Calculated properties

* aqueous-phase scission of the gallium–arsenic bond in GaCl2(H2O)-AsH2 (a molecular model for GaAs) by HF, 3 further explicit waters, etchant at 1 mol/L, a path on which the metal first binds the new group: ωB97M-V/SMD//B3LYP-D4 (remark: this method missed its lab check; the metal has fewer neighbors than in many solids, so may react far more easily than its film; the metal may hold too few waters; ωB97M-V's barriers on metals are below measured ones) Gibbs energy barrier at 25 °C (largest rise from the reactants or any minimum reached first) 50.1 kJ/mol, log10 of the Eyring rate per bond in s⁻¹ (25 °C, 1 mol/L of etchant) 4.0